First-principles data

compound & space group & case & theory & remark & total magnetic moment per atom [μB/atom] \\
\hline
Fe₂Pd₅ & No. 15 & (0 0 1) face, 7.0 Å slab & HSE06 & - & 1.2 \\
NbMoCo₄ & No. 164 & (10-10) face, 8.1 Å slab & HSEsol & doubtful & 1.2 \\